DFT results

Crystal	Case	Method	Remark	Result
Si DB (3 N back-bonds) with P on the Si site, Si3N4 on polar Al0.25Ga0.75N, near-interface	N-face (000-1) Al0.25Ga0.75N/a-Si3N4 interface 2, 1.0 Å into the Si3N4	TASK	one site in one model; the defect moves or rebonds away from this site; the same calculation in HSE06 missed its lab check	(+2/0) charge transition level above the VBM of Al0.25Ga0.75N 1.40 eV
near-interface N vacancy in Al2O3/Al0.25Ga0.75N(0001)	6.1 Å deep in Al0.25Ga0.75N from interface 2, the N-polar (000-1) face of Al0.25Ga0.75N in contact with Al2O3, 4-fold Ga coordinated	TASK	one site in one model; not converged with the cell's size; the same calculation in HSE06 missed its lab check	(+3/+1) charge transition level above the VBM of Al0.25Ga0.75N 0.44 eV